DFT results

cubic LiAg3Cl4 (No. 221) by GGA-PBEsol => mean electronic relative permittivity 4.861, long-wavelength refractive index (mean over directions) 2.205, birefringence (extraordinary less ordinary index) 0.000
monoclinic SnGe3O8 (No. 5) by r2SCAN meta-GGA => mean electronic relative permittivity 2.926, long-wavelength refractive index (mean over directions) 1.711
monoclinic Zn2GeSiN4 (No. 7) by GGA-PBE => mean electronic relative permittivity 5.591
wurtzite BP by r²SCAN+D4 (remark: doubtful) => mean electronic relative permittivity 8.678 [measured: BP (zinc-blende, F-43m): electronic permittivity = 8.2]
CsRbAu2Se2 (Amm2) by GGA-PBE => mean electronic relative permittivity 4.343, long-wavelength refractive index (mean over directions) 2.084
cubic CsKAgSbCl6 (No. 216) by GGA-PBE => mean electronic relative permittivity 4.283, long-wavelength refractive index (mean over directions) 2.070, birefringence (extraordinary less ordinary index) 0.000
orthorhombic AlBPN (No. 24) by GGA-PBEsol => mean electronic relative permittivity 11.21, long-wavelength refractive index (mean over directions) 3.348
zinc-blende CdS by DFT-LDA (remark: doubtful) => mean electronic relative permittivity 7.088, long-wavelength refractive index (mean over directions) 2.662 [measured: electronic permittivity = 5.27 (zincblende), refractive index = 2.5 (hawleyite, at 589 nm)]
tetragonal KNa2SbS4 (No. 121) by AM05 => mean electronic relative permittivity 4.346, long-wavelength refractive index (mean over directions) 2.085, birefringence (extraordinary less ordinary index) -0.012
hexagonal LaCl3 (P63/m) by GGA-PBEsol => mean electronic relative permittivity 3.921, long-wavelength refractive index (mean over directions) 1.980, birefringence (extraordinary less ordinary index) 0.092 [measured: electronic permittivity = 3.71 (hexagonal, single crystal, in the basal plane, IR reststrahlen reflection fit), refractive index = 1.9 (at 335 nm, at emission peak wavelength)]
orthorhombic HfZrO4 (No. 47) by GGA-PBEsol => mean electronic relative permittivity 4.936, long-wavelength refractive index (mean over directions) 2.222
monoclinic NaLiGe2Si2N6 (No. 8) by GGA-PBE => mean electronic relative permittivity 4.622, long-wavelength refractive index (mean over directions) 2.150
tetragonal In3Ga2P5 (No. 119) by GGA-PBE (remark: doubtful) => mean electronic relative permittivity 11.79, long-wavelength refractive index (mean over directions) 3.433
orthorhombic HfGeO4 (No. 65) by GGA-PBEsol => mean electronic relative permittivity 4.685, long-wavelength refractive index (mean over directions) 2.165
Ga2C3N6 (R-3c) by GGA-PBEsol => mean electronic relative permittivity 4.610, long-wavelength refractive index (mean over directions) 2.147
orthorhombic ZrSnGe2O8 (No. 21) by GGA-PBEsol => mean electronic relative permittivity 4.265, long-wavelength refractive index (mean over directions) 2.065